{"compound": "BaAu2AlSn", "space_group": "P4/nmm", "system": "neutral Sn vacancy, 30-atom cell", "method": "hybrid DFT (HSE06)", "near-Fermi-level density of states (DOS, window half-width ≈ 0.4 eV) [states/eV per atom]": 0.395}
{"compound": "Sn2Si3C2Ge3", "space_group": "I-4m2", "system": "Pb on the Si site (Pb_{Si}) (next to 4 C), 1/15 substitution", "method": "hybrid DFT (HSE06)", "near-Fermi-level density of states (DOS, window half-width ≈ 0.4 eV) [states/eV per atom]": 0.130}
{"compound": "Ca-Mg-Cu compound CaMgCu", "space_group": "P4/nmm", "system": "(100) face, 4.2 Å thick", "method": "hybrid DFT (HSE06)", "theoretical band gap [eV]": 0.00}
{"compound": "Co-Pt-Ni compound CoPt2Ni3", "space_group": "P-3m1", "system": "(10-10) face, 9.1 Å thick", "method": "HSE12s", "theoretical band gap [eV]": 0.00}
{"compound": "Rb2HgGeSe4", "space_group": "I-4", "system": "(100) face, 3.9 Å thick", "method": "hybrid DFT (HSE06)", "theoretical Eg (direct) [eV]": 2.326}
{"compound": "zirconium sulfide (ZrS2)", "space_group": "R-3m", "method": "HSE06+D3", "V/N [Å³/atom]": 23.5}
{"compound": "Ag6InAl", "space_group": "R-3", "system": "Cd substituting for In, 1 in 4", "method": "HISS", "near-Fermi-level density of states (DOS, window half-width ≈ 0.4 eV) [states/eV per atom]": 0.235}
{"compound": "Rh-Pt-Zn compound RhPt2Zn", "space_group": "R-3m", "system": "(11-20) face, 9.6 Å thick", "method": "DFT-PBEsol", "near-Fermi-level density of states (DOS, window half-width ≈ 0.2 eV) [states/eV per atom]": 1.311, "highest spin moment of any atom [Bohr magnetons]": 0.000}
{"compound": "TaPt", "space_group": "Cmcm", "method": "MACE-MPA-0 (machine-learned potential)", "ΔHf [eV atom⁻¹]": -0.55}
{"compound": "Sc5ZrAu4", "space_group": "P4/mmm", "system": "(101) surface, 9.8 Å film", "method": "r²SCAN+D3(BJ)", "near-Fermi-level density of states (DOS, window half-width ≈ 0.2 eV) [states/eV per atom]": 1.022}
{"compound": "V-Rh-Ga compound VRh3Ga2", "space_group": "P4/mmm", "system": "(110) face, 8.0 Å thick", "method": "DFT (r2SCAN)", "mean nearest-neighbor separation [Å]": 2.534, "slab thickness d between the centres of the outermost atoms [Å]": 6.570, "shortest interatomic distance [Å]": 2.434}
{"compound": "Ca-Rh-Bi compound CaRhBi2", "space_group": "P4/nmm", "method": "DFT-PBEsol", "K0 [GPa]": 54}
{"compound": "Pd-Au-Al compound Pd5AuAl6", "space_group": "P2/m", "system": "In on the Pd site (In_{Pd}) (site 2 of 3), 1/20 substitution", "method": "OFR2", "remark": "doubtful: it includes the strain energy of another functional's geometry", "substitution energy E_sub [eV]": 2.71}
{"compound": "titanium iron oxide (TiFeO4)", "space_group": "I-4m2", "system": "Os on the Fe site (Os_{Fe}), 1/5 substitution", "method": "rVV10", "remark": "doubtful: it includes the strain energy of another functional's geometry", "substitution energy E_sub [eV]": 0.34}
{"compound": "Rh-Sn compound RhSn2", "space_group": "Fm-3m", "system": "(111) face, 10.9 Å thick", "method": "DFT-PBEsol", "E_surf [J m-2]": 0.86}
{"compound": "cesium thallium selenide (CsTlSe2)", "space_group": "I4/mcm", "method": "WC", "theoretical band gap [eV]": 1.01}
{"compound": "Bi3SbSe6", "space_group": "P21/m", "system": "(010) surface, 8.2 Å film", "method": "hybrid DFT (HSE06)", "theoretical band gap [eV]": 1.95}
{"compound": "Pb3CdS2Se2", "space_group": "R-3m", "method": "r²SCAN+rVV10", "mh* (harmonic average over directions) [m₀]": 0.331}
{"compound": "Ta5Nb6Pd", "space_group": "Immm", "system": "neutral Nb vacancy (next to 1 Pd and 7 Ta), 24-atom cell, from the pure elements", "method": "DFT-PBEsol", "remark": "doubtful: it relaxed to a cell whose proportions differ from the given one's by over 8%", "E_f [eV]": 3.37}
{"compound": "lanthanum rhodium phosphide (La3Rh9P2)", "space_group": "P-3m1", "system": "neutral P vacancy defect (Vac_{P}), 28-site supercell", "method": "DFT-PBEsol", "near-Fermi-level density of states (DOS, window half-width ≈ 0.4 eV) [states/eV per atom]": 0.815}
{"compound": "vanadium palladium sulfide (VPdS2)", "space_group": "P-6m2", "system": "(11-20) face, 7.7 Å thick", "method": "r²SCAN+SOC", "remark": "doubtful: it includes the strain energy of another functional's geometry", "E_surf [J m-2]": 1.09}
{"compound": "Ti-Ta-Ru compound Ti3TaRu2", "space_group": "P4/mmm", "system": "(110) face, 8.6 Å thick", "method": "DFT-PBEsol", "E_surf [J m-2]": 2.56}
{"compound": "Sc3SiN", "space_group": "P4/mbm", "system": "(100) face, 6.0 Å thick", "method": "BEEF-vdW", "remark": "doubtful: it includes the strain energy of another functional's geometry", "E_surf [J m-2]": 1.38}
{"compound": "ScZrGa4", "space_group": "Imm2", "system": "(010) surface, 6.6 Å film", "method": "hybrid DFT (HSE06)", "WF [eV]": 4.31}
{"compound": "radium yttrium osmium oxide (Ra2YOsO6)", "space_group": "Fm-3m", "system": "Cs on the Ra site (Cs_{Ra}), 1/8 substitution", "method": "DFT (r2SCAN)", "remark": "not the ground state; doubtful", "substitution energy E_sub [eV]": 3.33}
{"compound": "SnS2", "space_group": "R-3m", "system": "Si substituting for Sn (site 1 of 2), 1 in 12", "method": "rev-vdW-DF2", "substitution energy E_sub [eV]": -0.06}
{"compound": "Mn-Pt compound Mn3Pt", "space_group": "Pm-3m", "system": "(311) face, 4.3 Å thick", "method": "HSEsol", "remark": "doubtful", "WF [eV]": 4.24}
{"compound": "NiCuAl2", "space_group": "Fm-3m", "method": "PBEsol+DMFT", "max. long-lived d moment (PM state) [Bohr magnetons]": 0.000, "max. d-shell μ_inst [Bohr magnetons]": 0.912, "mass enhancement m*/m": 1.063}
{"compound": "Ti-Co-Pt-Al compound TiCoPtAl", "space_group": "I-4m2", "system": "vanadium on the Ti site, 1/8 substitution", "method": "MGGAC", "near-Fermi-level density of states (DOS, window half-width ≈ 0.4 eV) [states/eV per atom]": 0.523, "spin polarization near the Fermi level [%]": 18.89, "net μ_spin per cell [Bohr magnetons]": 5.081, "highest spin moment of any atom [Bohr magnetons]": 1.059}
{"compound": "chalcopyrite AgGaSe2", "method": "HSE12", "theoretical widest DOS gap near the Fermi level EF [eV]": 1.741, "theoretical HOMO-LUMO gap [eV]": 1.741, "measured": "band gap 1.83 eV (direct)"}
{"compound": "scandium ruthenium phosphide (ScRu6P4)", "space_group": "P-6m2", "system": "neutral Ru antisite on the P site (Ru_{P}) (6-fold site), 33-atom supercell, elemental reference states", "method": "DFT-PBEsol", "E_f [eV]": 3.77}
{"compound": "La-Y-Ag-Cu compound LaYAgCu", "space_group": "P4mm", "method": "BEEF-vdW", "near-Fermi-level density of states (DOS, window half-width ≈ 0.2 eV) [states/eV per atom]": 0.948}